DFT results

r2SCAN gives a neutral H interstitial in Ta4Co2N in Fd-3m (28-atom cell) an average DOS within approximately ±0.4 eV of the Fermi level of 0.591 states/eV per atom, a spin polarization near EF of -24.74 %, a net magnetic moment of the simulation cell (spin only) of 10.86 Bohr magnetons and a largest local magnetic moment (spin contribution) of 1.258 Bohr magnetons. optB88-vdW gives the Mo(Ti)^{×} defect in TiMoS4 in P-6m2 (24 atoms/cell) an average DOS within approximately ±0.4 eV of the Fermi level of 0.342 states/eV per atom. LDA gives the Sn(V) defect (4-fold site) in V3C2F in P-4m2 (x_Sn = 8.33%) an average DOS within approximately ±0.4 eV of the Fermi level of 0.869 states/eV per atom, a spin polarization near EF of 5.74 %, a net magnetic moment of the simulation cell (spin only) of 2.633 Bohr magnetons and a largest local magnetic moment (spin contribution) of 0.422 Bohr magnetons. PBE gives the V(Nb)^{×} defect in NbTiS4 in P-6m2 (24 atoms/cell) an average DOS within approximately ±0.4 eV of the Fermi level of 0.489 states/eV per atom. PBE gives TiNbO4 in I-4m2 (remark: doubtful) an average DOS within approximately ±0.4 eV of the Fermi level of 0.511 states/eV per atom and a spin polarization near EF of 53.59 %. PBEsol predicts that the Mg(Ag) defect (site 1 of 2) in Ag2Cu3Se4 in P-43m (substituted fraction x = 1/8) has an average DOS within approximately ±0.4 eV of the Fermi level of 0.612 states/eV per atom. LDA gives the Ga(In)^{×} defect (site 2 of 2) in In2GaSb3 in P3m1 (biaxially strained by +2% in the (0001) plane ({111} in cubic notation), cell of 24 atoms) (remark: doubtful) an average DOS within approximately ±0.4 eV of the Fermi level of 0.072 states/eV per atom. PBE gives the Ni(Al)^{×} defect in RhNiAl2 in P4/mmm (32 atoms/cell) an average DOS within approximately ±0.4 eV of the Fermi level of 0.453 states/eV per atom. PBE+D2 predicts that ordered RuBr1.5I1.5 in Amm2 has an average DOS within approximately ±0.4 eV of the Fermi level of 0.639 states/eV per atom. r2SCAN gives Pd in Fm-3m (remark: doubtful) an average DOS within approximately ±0.4 eV of the Fermi level of 1.540 states/eV per atom. PBE gives the (010) face of MnP-type NiGe (7.0 Å thick film) an average DOS within approximately ±0.4 eV of the Fermi level of 0.551 states/eV per atom. optB88-vdW predicts that the Zn(Si) defect (site 4 of 4) in HfTiIr2Si4 in Pm (ε_biaxial = +2%, strain plane (001) in the ordered-cell basis, Zn doping level 25%) has an average DOS within approximately ±0.4 eV of the Fermi level of 0.404 states/eV per atom. MS2 gives the Nb(W)^{×} defect in NbWSSe3 in P3m1 (24 atoms/cell) (remark: doubtful) an average DOS within approximately ±0.4 eV of the Fermi level of 0.523 states/eV per atom. PBE predicts that TiMo2Si6 in C222 has an average DOS within approximately ±0.4 eV of the Fermi level of 0.360 states/eV per atom. PBE gives the V(Ge)^{×} defect in SrCu2Ge2 in I4/mmm (25 atoms/cell) an average DOS within approximately ±0.4 eV of the Fermi level of 0.364 states/eV per atom. PBE gives the B(C) defect (next to 2 Hf and 4 Ta) in Hf3Ta2C5 in Immm (x_B = 20%) an average DOS within approximately ±0.4 eV of the Fermi level of 0.217 states/eV per atom. r²SCAN+rVV10 predicts that a neutral Ti-on-Hf antisite in HfTiN in Cmmm (24-atom cell) has an average DOS within approximately ±0.4 eV of the Fermi level of 0.458 states/eV per atom. PBE predicts that NaTa2O6 in Fd-3m has an average DOS within approximately ±0.4 eV of the Fermi level of 0.550 states/eV per atom. r2SCAN predicts that the Sn(Sb) defect in Nb6BiSb in Pm-3 (substituted fraction x = 1/4) has an average DOS within approximately ±0.4 eV of the Fermi level of 0.725 states/eV per atom. PBEsol gives SbIn2Bi3 in P-6m2 an average DOS within approximately ±0.4 eV of the Fermi level of 0.558 states/eV per atom. vdW-DF-C09 predicts that the Cd(Ga) defect in ordered IrIn1.25Ga0.75 in P-43m (substituted fraction x = 1/6) has an average DOS within approximately ±0.4 eV of the Fermi level of 0.427 states/eV per atom. revTPSS gives the Zr(Ti)^{×} defect in ordered Zr0.5Ti0.5N in R-3m (32 atoms/cell) an average DOS within approximately ±0.4 eV of the Fermi level of 0.361 states/eV per atom. r2SCAN gives V5B2Si in Fmmm an average DOS within approximately ±0.4 eV of the Fermi level of 0.429 states/eV per atom. r²SCAN+rVV10 gives the C(N) defect (site 2 of 7) in Al4B4N7As in Pm (x_C = 14.3%) an average DOS within approximately ±0.4 eV of the Fermi level of 0.029 states/eV per atom.